DFT results

Q: What does DD-PBE0 on HSE06 geometries give for a substitutional technetium impurity at the germanium site ($\mathrm{Tc_{Ge}}$) in rutile GeO$_2$ in P4$_2$/mnm (charge -1, spin 1, about D2h symmetry, nucleus: Ge with 6 O at 1.83 to 1.93 Å, 2.9 Å from the atom with the most spin, mean of 2 alike)?
A: The ⁷³Ge quadrupolar coupling constant is -29.0 MHz and the Voronoi atomic spin population ρ is -0.002 electrons.